Computed values

monoclinic HfO2 [P21/c], La on Hf's site next to interstitial Cu, charge +1, spin 1/2, about C1 symmetry, nucleus: O with 1 Cu at 1.91 Å, 2 Hf at 2.14 to 2.15 Å and 1 La at 2.42 Å, 1.91 Å from the atom with the most spin; r²SCAN on HSE06 geometries (remark: the sign means little, as η is near 1); ¹⁷O NQCC: 4.36 MHz
germanium (100)-(2×1) with a single bromine on each dimer atom, etch step (*Ge)2(*GeBr)GeBr + Cl(g) → (*Ge)2GeBrCl + *GeBr• (Cl• breaking the Ge-Ge dimer bond), 1.28 nm² supercell; rev-vdW-DF2//r²SCAN+rVV10 (remark: not checked against measurements; without the halogen atom's spin-orbit coupling); reactant adsorption energy before reaction (negative means binding): -0.61 eV; reaction energy with the separated reactants as the zero of energy: -1.38 eV; ΔE_rxn (separated reactants → product, most favourable site found): -1.50 eV
acid hydrolysis of the Al–N bond in the AlN cluster model AlCl₂(H₂O)-NH₂ by aqueous H₃O⁺, explicit solvation by 3 extra waters, 1 molar etchant, hydrolytic mechanism; ωB97M-V/C-PCM//B3LYP-D4 (remark: this method missed its lab check; the change with temperature is unreliable; the metal has fewer neighbors than in many solids, so may react far more easily than its film; the metal may hold too few waters; ωB97M-V's barriers on metals are below measured ones); log10(k_Eyring/s⁻¹) per bond at 80 °C with 1 mol/L etchant: 3.8; log10(k_Eyring/s⁻¹) per bond at 160 °C with 1 mol/L etchant: 5.6
clean β-Si₃N₄(0001) slab, surface N atom (bonded to 2 Si, and to Ta of the adsorbate; 0.2 Å below the adsorbate-free surface's top heavy atom) beside intact adsorbed TaCl5, coverage = 0.67/nm2; PBEsol ΔSCF on r²SCAN+rVV10 geometries (remark: its lab check passed, but had no case like this; the surface is metastable, as it has a lower form; partly dissociated, with a bond stretched by over 18%; less sure, as electrons probably drifted into a level that the hole pulls down); N 1s core-level binding energy (CLBE, from the surface's pre-adsorption vacuum level, aligned to one measured peak): 403.62 eV; ΔBE(N 1s) vs. the substrate peak: 0.80 eV